First-principles data

Crystal  Theory  Theoretical minimum direct band gap [eV]
2H-tungsten telluride  HSE06  1.378